First-principles data

formula; symmetry; system; method; result
cubic ordered Ba0.5Ca0.5Zr0.5Hf0.5O3; F-43m; -; PET-MAD-S 1.6 (machine-learned potential); V/N 14 Å^3/atom
monoclinic Mg3Al2Si3N8; Pm; -; DFT (PBEsol); "ρ 3.166 g/cm^3; avg. NN distance rNN 1.813 Å; a 5.557 Å; cell length b 3.066 Å; cell length c 9.961 Å; conventional unit-cell parameter β 92.54 °"
orthorhombic CSi7; Pmm2; -; DFT (r2SCAN); "a 3.633 Å; cell length b 7.358 Å; cell length c 5.175 Å"
trigonal LaAl2Pb2; P-3m1; neutral vacancy on the Al sublattice, 30-atom simulation cell; DFT (PBE); density of states within about 0.4 eV of the Fermi energy 0.494 states/eV per atom